Calculated properties

Crystal  Space group  Method  Remark  Energy of mixing from Au3Bi3In2Sn and Au3Cu3In2Sn in the P3m1 structure [meV/atom]
Au3 Bi1 Cu2 In2 Sn1  P3m1, No. 156  PBE  doubtful: the cell and its end members may not have kept one structure  -8.595
Au3 Bi2 Cu1 In2 Sn1  P3m1, No. 156  PET-OMAD-S (machine-learned potential)  doubtful: the cell and its end members may not have kept one structure  19.59